Simulation summary

## Cu3TaTeSe3 in R3m
r2SCAN results
remark: signs depend on the cell's orientation
piezoelectric polarisation per unit strain, e15: -0.06 C m⁻²
piezoelectric polarisation per unit strain, e22: -0.11 C m⁻²
piezoelectric polarisation per unit strain, e31: -0.11 C m⁻²
piezoelectric polarisation per unit strain, e33: 0.06 C m⁻²

## InCl3 in C2/m
r2SCAN+rVV10 results
average on-site force constant of In: 167 N/m
average on-site force constant of Cl: 83 N/m